Calculations on cleavage on the (101) plane of Al$_{3}$Ti in I4/mmm, No. 139 (D022 structure, cut between atomic planes 0.87 Å apart, with Al outermost on both sides) with PBEsol on rescaled r²SCAN geometries (remark: not checked against measurements; may be of another magnetic state) yield a work of cleavage into two relaxed (1×1) surfaces of 4.11 J m-2, a rigid decohesion energy (sum over both surfaces, no relaxation) of 4.26 J m-2 and an ideal cleavage strength (rigid separation, estimated at the opening where the r2SCAN stress peaks) of 23.9 GPa.
Calculations on cleavage on the (001) plane of TiBaO$_{3}$ in P4mm, No. 99 (tetragonal perovskite structure, with a stepped cut in a cell of 7.94 × 7.94 Å) with r²SCAN+rVV10 on r²SCAN geometries (remark: not checked against measurements; in r2SCAN the structure is unstable, or nearly so, even before it's strained; may depend on the slab's thickness) yield a Griffith work of fracture after relaxation (both fracture surfaces together, lowest-energy structure identified by r2SCAN) of 2.62 J m-2.
With r2SCAN, we obtain for cleavage on the (111) plane of ZnCu in Pm$\bar{3}$m, No. 221 (cut between atomic planes 0.84 Å apart, with Zn outermost on one side and Cu on the other) (remark: not checked against measurements; may depend on the slab's thickness) a work of cleavage into two relaxed (1×1) surfaces of 3.26 J m-2.
Calculations on cleavage on the (100) plane of PbSe in Fm$\bar{3}$m, No. 225 (cut between atomic planes 3.09 Å apart, with Pb and Se outermost on both sides) with PBEsol on rescaled r²SCAN geometries (remark: not checked against measurements) yield a work of cleavage into two relaxed (1×1) surfaces of 0.529 J m-2, a rigid decohesion energy (sum over both surfaces, no relaxation) of 0.617 J m-2 and an ideal cleavage strength (rigid separation, estimated at the opening where the r2SCAN stress peaks) of 5.03 GPa.
With RPBE on rescaled r²SCAN geometries, we obtain for cleavage through a sheet of Se on Cu sites in the (100) plane of Cu in Fm$\bar{3}$m, No. 225 (3.92 Se per nm² or 1 per 4 primitive cells of the plane, neutral cell, cut between atomic planes 1.79 Å apart) (remark: not checked against measurements) a Griffith work of fracture after relaxation (both fracture surfaces together) of 1.615 J m-2.
Calculations on cleavage on the (111) plane of AlAs in F$\bar{4}$3m, No. 216 (with a stepped cut in a cell of 8.03 × 8.03 Å at 60°) with r2SCAN (remark: not checked against measurements; may depend on the slab's thickness) yield a Griffith work of fracture after relaxation (both fracture surfaces together, lowest-energy structure identified by r2SCAN) of 2.04 J m-2.
With r2SCAN, we obtain for cleavage on the (211) plane of AlCo in Pm$\bar{3}$m, No. 221 (cut between atomic planes 1.15 Å apart, with Co and Al outermost on both sides) (remark: not checked against measurements) a work of cleavage into two relaxed (1×1) surfaces of 5.79 J m-2.
Calculations on cleavage on the (0001) plane of NbSi$_{2}$ in P6$_{2}$22, No. 180 (C40 structure, cut between atomic planes 2.19 Å apart, with Nb and Si outermost on both sides) with r2SCAN (remark: not checked against measurements; r2SCAN probably overstates the clean faces' magnetism) yield a work of cleavage into two relaxed (1×1) surfaces of 4.79 J m-2, a rigid decohesion energy (sum over both surfaces, no relaxation) of 4.91 J m-2, an ideal cleavage strength (rigid separation) of 37.0 GPa, a crack opening at the maximum of the traction–separation curve of 0.54 angstrom and an unrelaxed cleavage energy per broken bond of 1.02 eV.
Calculations on cleavage through a sheet of Ga on Ir sites in the (111) plane of Ir in Fm$\bar{3}$m, No. 225 (3.91 Ga per nm² or 1 per 4 primitive cells of the plane, neutral cell, cut between atomic planes 2.22 Å apart) with r2SCAN (remark: not checked against measurements) yield a Griffith work of fracture after relaxation (both fracture surfaces together) of 4.70 J m-2.
Calculations on cleavage on the (111) plane of AlIr in Pm$\bar{3}$m, No. 221 (with a stepped cut in a cell of 4.23 × 7.33 Å) with r2SCAN (remark: not checked against measurements; r2SCAN probably overstates the clean faces' magnetism) yield a Griffith work of fracture after relaxation (both fracture surfaces together, lowest-energy structure identified by r2SCAN) of 4.97 J m-2.
Calculations on cleavage on the (001) plane of NbAs in I4$_{1}$md, No. 109 (NbAs-type structure, cut between atomic planes 1.97 Å apart, with Nb outermost on one side and As on the other) with r2SCAN (remark: not checked against measurements; r2SCAN probably overstates the clean faces' magnetism; the clean faces are a reconstruction, which may need heat to form) yield a work of cleavage into two relaxed (1×1) surfaces of 2.32 J m-2.
Calculations on cleavage on the (10-11) plane of Co in P6$_{3}$/mmc, No. 194 (cut between atomic planes 1.56 Å apart) with r²SCAN on rescaled PBEsol geometries (remark: not checked against measurements) yield a work of cleavage into two relaxed (1×1) surfaces of 5.05 J m-2, a rigid decohesion energy (sum over both surfaces, no relaxation) of 5.07 J m-2 and a peak tensile stress in unrelaxed cleavage, approximated by the stress at PBEsol's peak-stress opening of 32.3 GPa.
Calculations on cleavage on the (111) plane of MgO in Fm$\bar{3}$m, No. 225 (cut between atomic planes 1.21 Å apart, with O outermost on one side and Mg on the other) with HSE06 on r²SCAN geometries (remark: not checked against measurements; may depend on the slab's thickness) yield a work of cleavage into two relaxed (1×1) surfaces of 11.51 J m-2.
Calculations on cleavage on the (111) plane of HfC in Fm$\bar{3}$m, No. 225 (with a stepped cut in a cell of 6.56 × 6.56 Å at 60°) with r2SCAN (remark: not checked against measurements; r2SCAN probably overstates the clean faces' magnetism; may depend on the slab's thickness) yield a Griffith work of fracture after relaxation (both fracture surfaces together, lowest-energy structure identified by r2SCAN) of 6.70 J m-2.
With RPBE on rescaled r²SCAN geometries, we obtain for cleavage through a sheet of Bi on Rh sites in the (111) plane of Rh in Fm$\bar{3}$m, No. 225 (4.0 Bi per nm² or 1 per 4 primitive cells of the plane, neutral cell, cut between atomic planes 2.19 Å apart) (remark: not checked against measurements) a Griffith work of fracture after relaxation (both fracture surfaces together) of 2.28 J m-2.
With r2SCAN, we obtain for cleavage on the (010) plane of Mo2C in Pbcn (ζ-Fe2N-type structure, axes a < c < b, cut between atomic planes 1.54 Å apart, with Mo and C outermost on both sides) (remark: not checked against measurements; r2SCAN probably overstates the clean faces' magnetism) a work of cleavage into two relaxed (1×1) surfaces of 6.19 J m-2, a rigid decohesion energy (sum over both surfaces, no relaxation) of 7.33 J m-2, an ideal cleavage strength (rigid separation) of 47.6 GPa, a crack opening at the maximum of the traction–separation curve of 0.6 angstrom and an unrelaxed cleavage energy per broken bond of 2.81 eV.